{"formula": "a-InGaZnO₄", "case": "Zn atom (bonded to 4 O; 4.00 Å from the defect) at an O vacancy holding two H (charge +2; as one H on metal and a hydroxyl; the missing O was bonded to 2 In, 1 Ga and 1 Zn; nearest metals In at 2.0 Å, Zn at 2.1 Å, Ga at 2.3 Å, In at 2.8 Å and Zn at 3.2 Å)", "xc": "HSE06 on r2SCAN geometries", "remark": "such values missed their lab check; a learned potential made the glass; the sign means little, as η is near 1", "⁶⁷Zn NQCC (C_Q) [MHz]": -18.6}